First-principles data

| compound | symmetry | case | theory | remark | result |
|---|---|---|---|---|---|
| low-density a-InGaZnO4 model with ρ = 5.53 g·cm⁻³ | - | O atom (bonded to 1 In, 1 Ga and 2 Zn; 3.98 Å from the defect) at interstitial H (charge +1; as a hydroxyl; nearest metals Ga at 2.3 Å, Zn at 2.4 Å, Zn at 2.5 Å, Zn at 2.5 Å and Ga at 2.9 Å) | r2SCAN | such values missed their lab check; a learned potential made the glass | ¹⁷O quadrupole coupling C_Q (eQV_zz/h) 2.33 MHz; asymmetry parameter of the nuclear quadrupole interaction 0.31 |
| amorphous In-Ga-O with In:Ga = 1:5 | - | O atom (bonded to 3 In and 1 Ga; 3.13 Å from the defect) at an O vacancy holding two H (charge +2; as one H on metal and a hydroxyl; the missing O was bonded to 1 In and 2 Ga; nearest metals Ga at 1.8 Å, Ga at 1.9 Å, In at 2.3 Å, Ga at 3.1 Å and Ga at 3.3 Å) | HSE06 on r2SCAN geometries | such values missed their lab check; a learned potential made the glass | ¹⁷O quadrupole coupling C_Q (eQV_zz/h) 2.52 MHz |
| the reaction Si2H6* → 2 SiH3* on Si-terminated tetragonal MoSi2(112) precovered with 6.5 Br per nm² | - | 1.24 nm² cell | RPBE//rev-vdW-DF2 | the surface itself rearranges; the layer rearranges into a higher form than its reference, and a lower one may exist; the layer has a lower arrangement that the search missed; DFT didn't follow the whole path | reverse E_a relative to isolated adsorbed products 1.59 eV |
| atomic O overlayer on CoSi2(110) with mixed Co/Si termination | - | 4.9 at./nm² of O | rev-vdW-DF2 | this method missed its lab check on pure metals | per-O average adsorption energy relative to gaseous H2O minus gaseous H2, negative if exothermic -1.19 eV |
| amorphous In-Zn-O with In:Zn = 1:5 | - | O atom (bonded to 2 In and 1 Zn; 3.48 Å from the defect) at interstitial H (charge +1; as a hydroxyl; nearest metals Zn at 2.3 Å, Zn at 2.4 Å, In at 2.5 Å, In at 2.7 Å and Zn at 2.9 Å) | r2SCAN | not checked against measurements; a learned potential made the glass; without the cell's charged background, about 0.2 eV higher per unit of positive charge; with the core hole its sign may differ | initial-state O 1s core-level shift (CLS) from the mean O binding energy in the defect-free film -0.45 eV; O 1s binding energy shift in the initial-state approximation, relative to the same atom without the defect 0.01 eV |
| Al7BN8 | Cm, monoclinic | palladium at an interstitial site, ordered alloy, elemental reference states for all atomic chemical potentials | HSE06 | a lower state may be missing; a hybrid suits this metal reservoir poorly; not checked against measurements | formation energy with the Fermi level at midgap 2.87 eV; favoured charge state with the Fermi energy at the middle of the band gap 0.00 e; defect formation energy of the +4 charge state for E_F at the valence band edge 0.43 eV; defect formation energy of the +2 charge state for E_F at the valence band edge 0.68 eV; defect formation energy of the +1 charge state for E_F at the valence band edge 1.39 eV; defect formation energy of the 0 charge state for E_F at the valence band edge 2.87 eV |
| exchange reaction TiH3Br(g) + AlH3(g) → TiH4(g) + AlH2Br(g) | - | - | collision-limit rate theory on PBE0-D3(BJ)//ωB97X-D3(BJ) | not checked against measurements; no saddle was found, and the real rate may be far lower; the pair may be trapped as a complex | upper bound on log10(k_∞/cm³ molecule⁻¹ s⁻¹) at 100 °C -16.7; upper bound on log10(k_∞/cm³ molecule⁻¹ s⁻¹) at 200 °C -15.1; upper bound on log10(k_∞/cm³ molecule⁻¹ s⁻¹) at 300 °C -14.1; upper bound on log10(k_∞/cm³ molecule⁻¹ s⁻¹) at 400 °C -13.4 |
| SiH(NMe2)3 adsorbed on fluorinated β-Ga2O3(010), with 2.9 terminal F and 8.7 bridging F per nm² | - | intact molecule, surface coverage 0.73 nm^-2 | r2SCAN+rVV10 in VASP | not checked against measurements; the surface is metastable, as it has a lower form | adsorption energy, defined as E(adsorbate/surface) − E(surface) − E(free adsorbate) -2.98 eV |
| amorphous multicomponent oxide with In, Ga and Zn cations in a mole ratio of 10:1:1 | - | In atom (bonded to 6 O; 2.73 Å from the defect) at interstitial H (charge +1; as a hydroxyl; nearest metals In at 2.5 Å, In at 2.6 Å, In at 2.6 Å, In at 2.7 Å and In at 3.2 Å) | r2SCAN | such values missed their lab check, which had only other elements; a learned potential made the glass | quadrupole coupling constant C_Q of ¹¹⁵In -104 MHz; asymmetry parameter of the nuclear quadrupole interaction 0.56 |
| bare NiSi(010), in the setting Pnma, whose b is the shortest axis | - | N atom (bonded to 2 C and Hf, and to Ni of the surface) of intact adsorbed HfCp(NMe2)3, coverage 0.44 per nm² | r2SCAN on r2SCAN+rVV10 geometries | the thin slab distorts; the surface is metastable, as it has a lower form | initial-state Bader charge of N (no core hole) -1.23 e; QTAIM charge of N in the presence of the core hole, including the hole's charge -1.19 e; change in adsorbate Bader electron population from the ground state to the core-hole state (overestimates electron transfer) 0.51 |
| individual Sc atom on a free-standing 1H-WSe2 membrane with a defect cut from its upper face by removing one W and three Se atoms bonded to it | - | at the highest point of the minimum-energy path through the sheet | r2SCAN+rVV10 | - | deformation energy, E_def, of the 2D sheet 1.60 eV |
| H interstitial defect in a-In-Ga-Sn-Zn-O (In:Ga:Sn:Zn = 2:1:1:2 at.) | - | - | DD-PBE0 | a learned potential made the glass; not checked against measurements; some of its traps are shallow in r2SCAN, and may ionise in a larger cell | standard deviation of the (+1/-1) charge transition level over sites 0.22 eV; standard deviation among sites of the charge-state transition level (+1/-1), after any energetically downhill hop in either charge state 0.23 eV |
| first intermediate on the OH⁻ route, with N(CH3)4⁺, for aqueous cleavage of the Si–Ge bond of SiH(GeH3)(OH)–GeH3 (cluster model of SiGe) | - | 3 further explicit waters, etchant at 1 mol/L, its parts already together, associative path; at this point: adduct | ωB97M-V/SMD//B3LYP-D4 | - | WBI of the Si–Ge bond to the leaving group 0.68; IAO-derived charge of the silicon center 1.00 e; intrinsic atomic orbital (IAO) charge of the departing germanium -0.04 e |
| the reaction WOCl4* → WOCl3* + Cl* on Si-terminated tetragonal WSi2(112) precovered with 7.2 H per nm² | - | 1.24 nm² cell | RPBE//rev-vdW-DF2 | the layer rearranges into a higher form than its reference, and a lower one may exist; the clean surface was searched harder than the layer; DFT didn't follow the whole path; the clean surface's value is doubtful; it binds differently on the clean surface | transition-state energy relative to that on the clean surface, both referenced to the gas phase 1.07 eV |
| ordered Mg0.5Zn0.5Se | P-4m2, tetragonal | lithium at an interstitial site, ordered alloy, under the most favorable growth conditions for the defect, Δμ_Li = -1.3 eV relative to the elemental phase | r2SCAN+rVV10 with HSE06 band edges | a lower state may be missing; not checked against measurements | defect formation energy of the +1 charge state for E_F at the valence band edge -1.42 eV; formation energy with the Fermi level at midgap 0.05 eV |
| Pd2Si | P-62m, hexagonal | vacancy-mediated migration of bismuth, at a Pd lattice site with a paired Pd vacancy, rich limits bounded by the pure elements or by spontaneously forming vacancies, no competing compounds included | PBEsol on r2SCAN geometries | the same calculation in r2SCAN missed its lab check; diffusion in real samples may be far faster | E_a for diffusion, equilibrium c_v, Pd-rich 2.61 eV; E_a for diffusion, equilibrium c_v, Si-rich 1.46 eV |
| bare w-ZnO(10-10) | - | ordered monolayer of the carboxylic acid C19H38O2 (R-COOH → RCOO* + H*, R = octadecyl, H* on a surface anion) | BEEF-vdW on rev-vdW-DF2 geometries | this kind of calculation missed its lab check | surface coverage that minimizes the energy per molecule (out of 2.98, 3.98 and 4.47) 2.98 molecules/nm² |
| interstitial oxygen near the interface between HfSiO4 and Si(001) | - | interface 2 (lower (001) face of Si, against HfSiO4), 0.5 Å into the Si, coordinated by 3 Si in charge state +2 and by 2 Si in charge state -2 | HSE06 | one site in one model; not converged with the cell's size; its depth differs with its charge; this method missed its lab check | effective U for charge state +1 -2.69 eV |
| alpha-Al2O3 | R-3c, rhombohedral | calcium-zirconium pair (Ca_{Al}–Zr_{Al}), charge -1, spin 1/2, about C3 symmetry, nucleus: O with 2 Al at 1.81 to 1.82 Å, 1 Zr at 2.14 Å and 1 Ca at 2.29 Å, 2.14 Å from the atom with the most spin, mean of 3 alike | r2SCAN on HSE06 geometries | - | ¹⁷O NQCC -3.41 MHz; local spin population from Voronoi analysis 0.034 electrons |
| 3C-SiC | - | indium replacing carbon, charge state +1, 2 unpaired electrons | PBEsol | rough, as its electronic state depends on the k-points | In–Si interatomic distance (3 closest Si neighbours) 2.33 angstrom; radial force constant k_r between In and each of its 3 nearest Si neighbours 12.4 eV/Å²; distance between In and its 4th closest Si neighbour 2.34 angstrom; k_stretch(In–Si) for the 4th nearest Si 11.3 eV/Å² |
| amorphous In-Ga-Zn oxide (In:Ga:Zn = 2:1:2) | - | O atom (neighbours In at 2.09 Å (which has 4 O), In at 2.12 Å (5 O), Zn at 2.17 Å (4 O), In at 2.18 Å (5 O); 2.32 Å from the defect) at an O vacancy (charge +2; the missing O was bonded to 2 In, 1 Ga and 1 Zn; nearest metals Ga at 2.1 Å, Zn at 2.4 Å, In at 2.4 Å, In at 2.7 Å and Ga at 3.0 Å) | LAK with a full core hole on r2SCAN geometries | such values missed their lab check; a learned potential made the glass; includes a lasting rearrangement of the glass | chemical shift of the O K absorption edge onset vs. the same atom with the defect absent 0.29 eV; O K-edge XAS centroid shift vs. the same atom in the defect-free structure -0.30 eV |
| aqueous cleavage of the Si-H bond in Si(SiH3)2(OH)-H (Si cluster model) by HF with H3O⁺ | - | associative route in 1 M pre-associated etchant with 3 extra explicit solvent waters, an alternative to the lowest-lying route located | ωB97M-V/C-PCM//B3LYP-D4 | this method missed its lab check | largest free energy barrier at 25 °C measured from the reactants or any preceding minimum 93.8 kJ/mol |
| C | Fd-3m, cubic | substitutional lithium impurity, charge 0, spin 3/2, about C3v symmetry, nucleus: C with 3 C at 1.49 Å and 1 Li at 1.78 Å, 2.93 Å from the atom with the most spin, mean of 3 alike | r2SCAN on HSE06 geometries | in a test radical the isotropic part was over 25% off the all-electron value | ¹³C Fermi contact term a 40.2 MHz; anisotropic ¹³C HFC A_aniso (A∥ = A_iso + 2A_aniso) 18.1 MHz |
| amorphous multicomponent oxide with In, Ga and Zn cations in a mole ratio of 1:1:4 | - | Zn atom (bonded to 4 O at 1.95 to 2.04 Å), quenched structure 5, no defects | r2SCAN with semicore states | such values missed their lab check; a learned potential made the glass; the sign means little, as η is near 1 | QCC C_Q for Zn-67 18.0 MHz |